When monoclinic CuTeSCl in P2_1/c, monoclinic is calculated with r²SCAN+rVV10, the highest hole effective mass in any crystal direction is 5.84 m0, the energy separation to the next band at the valence band maximum is 0.07 eV, the smallest vertical gap to the next band up among states near the conduction band edge is 0.00 eV, the minimum VB1–VB2 splitting over states near the VBM is 0.00 eV, the lightest in-plane hole effective mass is 2.26 m0 and the hole mass anisotropy ratio m*_max/m*_min in the layer plane is 1.2.
When rhombohedral CsYTe2 in R-3m, rhombohedral is calculated with r²SCAN+rVV10, the highest hole effective mass in any crystal direction is 6.59 m0, the DOS effective mass md* for holes is 1.14 m0, the energy separation to the next band at the valence band maximum is 0.00 eV and the minimum VB1–VB2 splitting over states near the VBM is 0.00 eV.
When monoclinic Ag2Hg7P8Br6 in C2/m, monoclinic is calculated with r2SCAN, the highest hole effective mass in any crystal direction is 1.55 m0, the energy separation to the next band at the valence band maximum is 0.97 eV, the smallest vertical gap to the next band up among states near the conduction band edge is 0.68 eV, the minimum VB1–VB2 splitting over states near the VBM is 0.46 eV, the absolute CBM offset between spin channels is 0.00 eV and the energy separation between the VBM and the opposite-spin valence band edge is 0.00 eV.
When orthorhombic Ga7Si2P7 in Pmm2, orthorhombic is calculated with r2SCAN, the highest hole effective mass in any crystal direction is 0.85 m0, the energy separation to the next band at the valence band maximum is 0.03 eV, the smallest vertical gap to the next band up among states near the conduction band edge is 0.04 eV, the minimum VB1–VB2 splitting over states near the VBM is 0.01 eV, the absolute CBM offset between spin channels is 0.00 eV and the energy separation between the VBM and the opposite-spin valence band edge is 0.00 eV.
We ran r²SCAN+D4 on trigonal LiCuZrI6 in P3, trigonal (remark: or more) and found that its highest hole effective mass in any crystal direction is 50 m0.
We ran r²SCAN+rVV10 on T2-MgAl2C2 and found that its highest hole effective mass in any crystal direction is 1.74 m0, its energy separation to the next band at the valence band maximum is 0.46 eV, its smallest vertical gap to the next band up among states near the conduction band edge is 2.04 eV, its minimum VB1–VB2 splitting over states near the VBM is 0.18 eV and its limited electron density-of-states effective mass is 1.27 m0.
We ran r2SCAN on tetragonal TlFeO2 in I-42d, tetragonal and found that its highest hole effective mass in any crystal direction is 9.93 m0, its energy separation to the next band at the valence band maximum is 0.44 eV, its smallest vertical gap to the next band up among states near the conduction band edge is 0.27 eV and its minimum VB1–VB2 splitting over states near the VBM is 0.20 eV.
When rhombohedral Sn2SeI2 in R-3m, rhombohedral is calculated with r2SCAN, the highest hole effective mass in any crystal direction is 0.43 m0, the energy separation to the next band at the valence band maximum is 1.87 eV, the smallest vertical gap to the next band up among states near the conduction band edge is 0.71 eV, the minimum VB1–VB2 splitting over states near the VBM is 1.62 eV and the avg. in-plane mh* from r2SCAN is 0.22 m0.
We ran r²SCAN+rVV10 on orthorhombic dicalcium silicide and found that its highest hole effective mass in any crystal direction is 1.82 m0, its energy separation to the next band at the valence band maximum is 0.43 eV, its smallest vertical gap to the next band up among states near the conduction band edge is 0.69 eV, its minimum VB1–VB2 splitting over states near the VBM is 0.33 eV, its max(⟨me*⟩, ⟨mh*⟩) is 0.54 m0 and its electron–hole directional contrast is 36.8.
We ran r2SCAN on rhombohedral MgIn2GeO6 in R3, rhombohedral and found that its highest hole effective mass in any crystal direction is 4.82 m0, its DOS effective mass md* for holes is 12.70 m0, its energy separation to the next band at the valence band maximum is 0.25 eV and its minimum VB1–VB2 splitting over states near the VBM is 0.02 eV.
When orthorhombic La2SnS5 in Pbam, orthorhombic is calculated with r²SCAN+rVV10, the highest hole effective mass in any crystal direction is 1.85 m0, the energy separation to the next band at the valence band maximum is 0.29 eV, the smallest vertical gap to the next band up among states near the conduction band edge is 0.82 eV and the minimum VB1–VB2 splitting over states near the VBM is 0.10 eV.
When tetragonal Cd2SbI in I-42d, tetragonal is calculated with r²SCAN+rVV10, the highest hole effective mass in any crystal direction is 0.98 m0, the energy separation to the next band at the valence band maximum is 0.26 eV, the smallest vertical gap to the next band up among states near the conduction band edge is 1.51 eV, the minimum VB1–VB2 splitting over states near the VBM is 0.00 eV, the absolute CBM offset between spin channels is 0.00 eV and the energy separation between the VBM and the opposite-spin valence band edge is 0.00 eV.
We ran r2SCAN on tetragonal CaZn4O5 in I-4, tetragonal and found that its highest hole effective mass in any crystal direction is 2.808 m0 and its energy separation to the next band at the valence band maximum is 0.00 eV.
We ran r2SCAN on ZrRhBi in F-43m and found that its highest hole effective mass in any crystal direction is 0.53 m0, its energy separation to the next band at the valence band maximum is 0.00 eV, its smallest vertical gap to the next band up among states near the conduction band edge is 0.36 eV, its minimum VB1–VB2 splitting over states near the VBM is 0.00 eV and its limited electron density-of-states effective mass (r2SCAN) is 3.69 m0.
When orthorhombic cadmium hydroxybromide in Pnma, orthorhombic is calculated with r2SCAN, the highest hole effective mass in any crystal direction is 26.45 m0, the DOS effective mass md* for holes is 2.89 m0, the energy separation to the next band at the valence band maximum is 0.07 eV, the minimum VB1–VB2 splitting over states near the VBM is 0.00 eV and the average in-plane me* is 0.29 m0.
We ran r2SCAN on monoclinic In2Ga4O9 in C2/m, monoclinic and found that its highest hole effective mass in any crystal direction is 49.21 m0, its energy separation to the next band at the valence band maximum is 0.12 eV, its smallest vertical gap to the next band up among states near the conduction band edge is 3.29 eV, its minimum VB1–VB2 splitting over states near the VBM is 0.05 eV, its absolute CBM offset between spin channels is 0.00 eV and its energy separation between the VBM and the opposite-spin valence band edge is 0.00 eV.